DFT results

Within DFT (PBEsol), Hf1 S8 Zr3 (C222, no. 21) is found to have a calculated band gap of 0.33 eV.
Ge5 N8 Si1 (I-4, no. 82) was studied in HSE06@PBE, where its calculated band gap equals 3.74 eV.
Within DFT (PBEsol), Hf1 O6 Pb2 Sn1 (P4mm, no. 99) is found to have a calculated band gap of 2.36 eV.
Within HSE06 hybrid DFT, Tl4Se3S (Fmm2) is found to have a calculated band gap of 0.84 eV.